Relaxed structures from a DFT study of SiMe3Cl adsorbed on Ge(110), with one H on each top Ge atom

They can include metastable forms and reference structures, such as a clean host or a free molecule. Learned potentials proposed many of the starting structures, and made any amorphous part.

A slab (C3ClGe60H33Si), relaxed in r2SCAN+rVV10 with the first 24 atoms held:
98
Lattice="11.9997 0 0 0 11.3135 0 0 0 31" pbc="T T F"
H 2 0.518 5
H 6 0.518 5
H 10 0.518 5
H 0 3.724 5
H 4 3.724 5
H 8 3.724 5
H 2 6.175 5
H 6 6.175 5
H 10 6.175 5
H 0 9.381 5
H 4 9.381 5
H 8 9.381 5
Ge 2 1.414 6.253
Ge 6 1.414 6.253
Ge 10 1.414 6.253
Ge 0 2.828 6.253
Ge 4 2.828 6.253
Ge 8 2.828 6.253
Ge 2 7.071 6.253
Ge 6 7.071 6.253
Ge 10 7.071 6.253
Ge 0 8.485 6.253
Ge 4 8.485 6.253
Ge 8 8.485 6.253
Ge 2 -0.001 8.234
Ge 0.001 4.244 8.233
Ge 4 4.243 8.233
Ge 8 4.245 8.229
Ge 2.001 5.657 8.233
Ge 6 5.657 8.233
Ge 10 5.657 8.233
Ge 0.001 9.899 8.233
Ge 4 9.9 8.233
Ge 8 9.9 8.233
Ge 5.999 11.312 8.232
Ge 10.001 11.311 8.232
Ge 2.001 1.413 10.227
Ge 5.999 1.413 10.223
Ge 10 1.413 10.222
Ge 0.001 2.829 10.225
Ge 4 2.829 10.226
Ge 7.999 2.827 10.215
Ge 2.002 7.071 10.226
Ge 6 7.07 10.227
Ge 9.999 7.071 10.226
Ge 0.001 8.486 10.227
Ge 4.001 8.488 10.227
Ge 7.999 8.487 10.227
Ge 2.001 0.001 12.223
Ge 6 0.009 12.223
Ge 9.999 0 12.215
Ge 0.002 4.246 12.217
Ge 4.001 4.24 12.222
Ge 8 4.236 12.206
Ge 2.003 5.657 12.219
Ge 6.001 5.653 12.218
Ge 9.997 5.654 12.217
Ge 0 9.901 12.22
Ge 4.003 9.902 12.221
Ge 7.996 9.903 12.221
Ge 2.002 1.433 14.195
Ge 5.997 1.434 14.201
Ge 10.003 1.436 14.182
Ge 0.003 2.818 14.19
Ge 4 2.82 14.202
Ge 7.998 2.818 14.184
Ge 2.001 7.087 14.191
Ge 6.002 7.08 14.194
Ge 9.997 7.083 14.19
Ge 4.004 8.468 14.192
Ge 7.999 8.469 14.191
Ge 11.998 8.467 14.19
H 1.995 0.536 15.448
H 5.991 0.518 15.437
H 10.018 0.533 15.432
H 3.993 3.723 15.449
H 11.996 3.714 15.444
H 8.007 3.751 15.405
H 2 6.19 15.444
H 6.003 6.183 15.447
H 9.997 6.186 15.445
H 4.005 9.363 15.447
H 8.001 9.363 15.448
H 11.995 9.362 15.446
H 8.038 0.239 16.863
H 9.602 2.914 17.043
Cl 6.298 2.92 17.858
C 7.981 0.224 17.952
C 9.482 2.905 18.128
H 7.076 10.994 18.233
H 8.844 10.979 18.324
H 9.429 3.941 18.468
Si 7.972 1.949 18.642
H 10.379 2.452 18.559
C 7.778 1.948 20.491
H 6.866 1.428 20.791
H 7.73 2.966 20.881
H 8.626 1.445 20.963

A slab (C3ClGe60H33Si), relaxed in r2SCAN+rVV10 with the first 24 atoms held:
98
Lattice="11.9997 0 0 0 11.3135 0 0 0 31" pbc="T T F"
H 2 0.518 5
H 6 0.518 5
H 10 0.518 5
H 0 3.724 5
H 4 3.724 5
H 8 3.724 5
H 2 6.175 5
H 6 6.175 5
H 10 6.175 5
H 0 9.381 5
H 4 9.381 5
H 8 9.381 5
Ge 2 1.414 6.253
Ge 6 1.414 6.253
Ge 10 1.414 6.253
Ge 0 2.828 6.253
Ge 4 2.828 6.253
Ge 8 2.828 6.253
Ge 2 7.071 6.253
Ge 6 7.071 6.253
Ge 10 7.071 6.253
Ge 0 8.485 6.253
Ge 4 8.485 6.253
Ge 8 8.485 6.253
Ge 2.001 0 8.232
Ge 6 0 8.234
Ge 10 0 8.233
Ge 0 4.243 8.234
Ge 4.001 4.243 8.232
Ge 7.999 4.243 8.232
Ge 2.001 5.655 8.233
Ge 6 5.656 8.233
Ge 9.999 5.654 8.233
Ge 0 9.902 8.227
Ge 4 9.899 8.234
Ge 8 9.9 8.234
Ge 2.002 1.416 10.223
Ge 6 1.415 10.227
Ge 10 1.417 10.224
Ge 0.001 2.832 10.23
Ge 4 2.833 10.227
Ge 8 2.832 10.226
Ge 2 7.067 10.226
Ge 6 7.069 10.226
Ge 10.001 7.067 10.226
Ge 0.001 8.482 10.21
Ge 4 8.483 10.226
Ge 8.001 8.483 10.225
Ge 0.003 4.241 12.231
Ge 3.998 4.248 12.221
Ge 8.001 4.247 12.221
Ge 1.999 5.665 12.231
Ge 6 5.659 12.223
Ge 10.004 5.658 12.226
Ge 0.001 9.897 12.194
Ge 4 9.895 12.221
Ge 8 9.899 12.216
Ge 2.001 11.31 12.21
Ge 5.999 11.311 12.218
Ge 10.001 11.309 12.21
Ge 2.006 1.418 14.186
Ge 6 1.428 14.189
Ge 9.998 1.42 14.185
Ge 0.003 2.799 14.202
Ge 4 2.812 14.188
Ge 8.002 2.81 14.188
Ge 1.998 7.096 14.207
Ge 5.998 7.09 14.195
Ge 10.005 7.097 14.195
Ge 0.004 8.484 14.17
Ge 3.999 8.477 14.203
Ge 7.998 8.473 14.192
H 2.027 0.511 15.432
H 6 0.534 15.445
H 9.979 0.514 15.434
H 3.995 3.703 15.445
H 8.007 3.702 15.446
H 6.004 6.191 15.447
H 4.008 9.38 15.449
H 7.995 9.377 15.441
H 11.997 9.434 15.378
H 0.001 3.691 15.459
H 1.985 6.191 15.452
H 10.015 6.205 15.452
H 0.031 0.063 16.908
H 10.266 8.85 16.962
Cl 1.538 8.523 17.866
C 0.073 0.037 17.998
C 10.36 8.795 18.048
H 1.014 0.494 18.311
H 10.328 7.742 18.337
H 11.253 0.652 18.381
H 9.49 9.293 18.484
Si 11.927 9.609 18.632
C 0.07 9.546 20.484
H 0.028 8.517 20.847
H 1.012 9.983 20.82
H 11.253 10.103 20.949

A slab (C3ClGe60H33Si), relaxed in r2SCAN+rVV10 with the first 24 atoms held:
98
Lattice="11.9997 0 0 0 11.3135 0 0 0 31" pbc="T T F"
H 2 0.518 5
H 6 0.518 5
H 10 0.518 5
H 0 3.724 5
H 4 3.724 5
H 8 3.724 5
H 2 6.175 5
H 6 6.175 5
H 10 6.175 5
H 0 9.381 5
H 4 9.381 5
H 8 9.381 5
Ge 2 1.414 6.253
Ge 6 1.414 6.253
Ge 10 1.414 6.253
Ge 0 2.828 6.253
Ge 4 2.828 6.253
Ge 8 2.828 6.253
Ge 2 7.071 6.253
Ge 6 7.071 6.253
Ge 10 7.071 6.253
Ge 0 8.485 6.253
Ge 4 8.485 6.253
Ge 8 8.485 6.253
Ge 2 -0.001 8.234
Ge 9.999 0 8.234
Ge 0 4.243 8.232
Ge 3.999 4.245 8.233
Ge 8 4.244 8.233
Ge 1.999 5.656 8.232
Ge 6 5.656 8.235
Ge 10 5.656 8.232
Ge -0.001 9.899 8.234
Ge 3.999 9.899 8.232
Ge 8 9.899 8.232
Ge 6 11.311 8.227
Ge 2 1.416 10.225
Ge 6 1.417 10.21
Ge 9.998 1.416 10.226
Ge -0.001 2.83 10.225
Ge 4 2.832 10.226
Ge 7.999 2.833 10.228
Ge 1.999 7.067 10.226
Ge 6 7.067 10.23
Ge 9.999 7.065 10.227
Ge 3.999 8.481 10.222
Ge 8.001 8.482 10.222
Ge 11.998 8.483 10.227
Ge 1.998 0.001 12.216
Ge 5.999 0 12.192
Ge 9.999 0.004 12.22
Ge 4.003 4.242 12.226
Ge 7.996 4.233 12.234
Ge 11.998 4.24 12.222
Ge 2 5.652 12.22
Ge 6.002 5.66 12.234
Ge 9.996 5.651 12.222
Ge 3.999 9.902 12.206
Ge 8 9.903 12.208
Ge 11.997 9.902 12.217
Ge 1.997 1.425 14.192
Ge 5.999 1.412 14.168
Ge 9.998 1.421 14.203
Ge 4.003 2.802 14.194
Ge 7.995 2.799 14.21
Ge 11.996 2.809 14.195
Ge 1.999 7.089 14.187
Ge 6.001 7.104 14.204
Ge 9.998 7.088 14.189
Ge 3.993 8.48 14.182
Ge 8.006 8.484 14.186
Ge 11.998 8.472 14.189
H 1.996 0.523 15.442
H 5.989 0.462 15.376
H 10.01 0.516 15.448
H 0.002 3.708 15.447
H 2.006 6.198 15.445
H 9.993 6.198 15.447
H 0 9.366 15.444
H 3.967 9.391 15.426
H 8.031 9.396 15.428
H 4.014 3.692 15.452
H 7.98 3.7 15.458
H 5.999 6.214 15.462
H 5.974 9.704 16.843
H 4.316 0.98 17.03
Cl 7.634 1.144 17.833
C 6.047 9.694 17.932
C 4.454 1.008 18.113
H 6.974 9.185 18.203
H 5.209 9.107 18.318
H 4.485 2.055 18.424
Si 6 0.107 18.62
H 3.578 0.543 18.573
C 6.207 0.1 20.468
H 7.134 10.915 20.756
H 6.232 1.115 20.867
H 5.377 10.884 20.942

A slab (C3ClGe60H33Si), relaxed in r2SCAN+rVV10 with the first 24 atoms held:
98
Lattice="11.9997 0 0 0 11.3135 0 0 0 31" pbc="T T F"
H 2 0.518 5
H 6 0.518 5
H 10 0.518 5
H 0 3.724 5
H 4 3.724 5
H 8 3.724 5
H 2 6.175 5
H 6 6.175 5
H 10 6.175 5
H 0 9.381 5
H 4 9.381 5
H 8 9.381 5
Ge 2 1.414 6.253
Ge 6 1.414 6.253
Ge 10 1.414 6.253
Ge 0 2.828 6.253
Ge 4 2.828 6.253
Ge 8 2.828 6.253
Ge 2 7.071 6.253
Ge 6 7.071 6.253
Ge 10 7.071 6.253
Ge 0 8.485 6.253
Ge 4 8.485 6.253
Ge 8 8.485 6.253
Ge 2.001 -0.001 8.233
Ge 0 4.243 8.233
Ge 4.001 4.243 8.234
Ge 8 4.245 8.227
Ge 2.001 5.657 8.234
Ge 6 5.657 8.232
Ge 10.001 5.657 8.232
Ge 0.001 9.901 8.232
Ge 4 9.901 8.232
Ge 8 9.9 8.235
Ge 6 11.312 8.234
Ge 10.001 11.312 8.234
Ge 2.001 1.413 10.225
Ge 6.002 1.41 10.229
Ge 9.999 1.41 10.228
Ge 0 2.826 10.224
Ge 4.002 2.827 10.226
Ge 8 2.826 10.211
Ge 2.002 7.074 10.226
Ge 6 7.075 10.222
Ge 10.002 7.075 10.222
Ge 0.002 8.49 10.226
Ge 4.001 8.491 10.226
Ge 8 8.49 10.231
Ge 2.002 0.003 12.222
Ge 6.004 0.008 12.235
Ge 9.997 0.004 12.23
Ge 0.003 4.243 12.214
Ge 4.001 4.24 12.22
Ge 8.001 4.244 12.193
Ge 2.003 5.656 12.217
Ge 6 5.655 12.207
Ge 10.001 5.654 12.206
Ge 0 9.905 12.221
Ge 4.004 9.906 12.222
Ge 7.999 9.896 12.236
Ge 2.005 1.435 14.194
Ge 6.006 1.446 14.209
Ge 9.998 1.447 14.198
Ge 0.006 2.82 14.191
Ge 4.003 2.823 14.203
Ge 8 2.835 14.17
Ge 2.002 7.085 14.189
Ge 5.992 7.072 14.185
Ge 10.007 7.075 14.183
Ge 0.001 8.468 14.188
Ge 4.002 8.469 14.188
Ge 7.999 8.451 14.205
H 1.999 0.537 15.447
H 0.013 3.726 15.438
H 3.994 3.726 15.45
H 8.002 3.783 15.381
H 2.001 6.191 15.444
H 5.965 6.159 15.426
H 10.034 6.163 15.427
H 4.007 9.359 15.446
H 11.994 9.358 15.446
H 6.021 0.551 15.462
H 9.988 0.558 15.457
H 8.001 9.34 15.464
H 7.978 6.035 16.853
H 9.774 3.529 16.959
C 7.967 6.055 17.945
Cl 6.534 3.209 17.952
C 9.713 3.528 18.049
H 7.031 6.517 18.263
H 8.793 6.691 18.276
H 9.776 2.493 18.391
H 10.585 4.065 18.432
Si 8.149 4.341 18.64
C 8.049 4.345 20.496
H 7.112 4.788 20.838
H 8.108 3.331 20.895
H 8.873 4.925 20.921
